Calculated properties

1. 1T-PtS₂: r²SCANh theoretical VBM–CBM gap 1.90 eV [experimental value: band gap = 0.95 eV (layer-type structure)]
2. AcBiO₃ in No. 14: DFT-HSE06 theoretical VBM–CBM gap 2.66 eV
3. spinel CdSc₂S₄: DFT-HSE06 theoretical VBM–CBM gap 1.96 eV [experimental value: optical gap = 2.3 eV (spinel, optical absorption)]
4. Na₂GeTeO₆ in No. 146: DFT-HSE06 theoretical VBM–CBM gap 5.04 eV
5. KAuTl in No. 62: DFT-r2SCAN theoretical VBM–CBM gap 0.00 eV
6. InAsSe in Pnma: an optimally tuned hybrid with spin-orbit coupling theoretical VBM–CBM gap 1.32 eV
7. Ag₂HgSnSeS₃ in No. 1: G0W0 with spin-orbit coupling theoretical VBM–CBM gap 1.06 eV
8. LiCuAl₂O₄ in No. 82: DFT-HSE06 theoretical VBM–CBM gap 2.73 eV
9. ZnIn₂SnP₄ in No. 82: G0W0 with spin-orbit coupling theoretical VBM–CBM gap 1.44 eV
10. TaRuB in No. 51: DFT-r2SCAN theoretical VBM–CBM gap 0.00 eV
11. Dy₂Mo₃O₁₂ in No. 113: DFT-HSE06 (remark: 4f levels left out) theoretical VBM–CBM gap 5.15 eV
12. CaF in No. 129: r²SCAN+rVV10 theoretical VBM–CBM gap 0.00 eV
13. ordered Ge₂.₇₅Si₀.₂₅N₄ in No. 6: r²SCANh theoretical VBM–CBM gap 3.79 eV
14. Ga15SbN16 in Im-3m: r²SCANh theoretical VBM–CBM gap 0.00 eV
15. Al₅As₃Se₃ in No. 8: DFT-HSE06 theoretical VBM–CBM gap 2.18 eV
16. wurtzite LiCl: DFT-HSE06 theoretical VBM–CBM gap 7.40 eV [experimental value: LiCl (NaCl structure, Fm-3m): band gap = 9.4 eV]
17. NaTl(SO4)2 in C2/m: DFT-HSE06 theoretical VBM–CBM gap 3.79 eV
18. BiTiNbO₆ in No. 33: r²SCAN+rVV10 theoretical VBM–CBM gap 2.74 eV
19. CuCd₂InS₄ in No. 121: DD-r²SCANH with spin-orbit coupling theoretical VBM–CBM gap 1.59 eV
20. Cd₃₁WSe₃₂ in No. 221: DFT-r2SCAN theoretical VBM–CBM gap 0.00 eV
21. SrHf₄N₆ in No. 63: DFT-HSE06 theoretical VBM–CBM gap 1.35 eV
22. akimotoite (MgSiO₃): GW (G0W0 from r²SCAN) theoretical VBM–CBM gap 9.70 eV [experimental value: MgSiO3 (enstatite, Pbca): band gap = 8.8 eV (300 K, normal-incidence specular reflectance)]
23. CaCd₂Te₃ in No. 9: DFT-HSE06 theoretical VBM–CBM gap 2.30 eV
24. K₂AuGa in No. 160: r²SCAN+rVV10 theoretical VBM–CBM gap 0.00 eV
25. BaY₂PdO₅ in No. 127: DFT-HSE06 theoretical VBM–CBM gap 3.90 eV
26. PbS3 in P21/m: DFT-HSE06 theoretical VBM–CBM gap 0.59 eV
27. TbCl2F in C2/c: DFT-HSE06 (remark: 4f levels left out) theoretical VBM–CBM gap 6.28 eV
28. LaNb₃O₉ in No. 12: DFT-HSE06 theoretical VBM–CBM gap 3.24 eV [experimental value: LaNb3O9 (perovskite): band gap = 3.22 eV]
29. CdInSbTe in No. 25: G0W0 with spin-orbit coupling theoretical VBM–CBM gap 0.50 eV
30. Bi4O4Se3 in Cm: r²SCAN+rVV10 theoretical VBM–CBM gap 0.89 eV
31. KMgBO₃ in No. 198: DFT-HSE06 theoretical VBM–CBM gap 6.23 eV
32. BaAl₂Se₄ in No. 66: DFT-r2SCAN theoretical VBM–CBM gap 3.56 eV